Simulation summary

crystal & system & functional & remark & log10 of the net turnover frequency in s⁻¹ at 250 °C, neglecting competing reactions & log10 of the net turnover frequency in s⁻¹ at 400 °C, neglecting competing reactions & log10 of the net turnover frequency in s⁻¹ at 550 °C, neglecting competing reactions \\
\hline
a-SiO$_{2}$ (4.1 OH/nm²) & reaction [C4H9O3P]H* + MoF6 → [C4H9O3P]MoF5* + HF at a full inhibitor layer of butylphosphonic acid (bound by BuPO3H2 + OH* → PC4H10O3* + H2O; 3.4 per nm²), 1.45 nm² cell, gas at 10 Pa & transition-state theory on optB88-vdW//r²SCAN+rVV10 & not checked against measurements; from a constrained structure, not a true saddle; one patch of a glass that a learned potential made; the products lie above the transition state; the slab has a lower form; the top may be a constrained point on the way into the layer; with estimated vibrations & -0.7 & -0.4 & -0.1 \\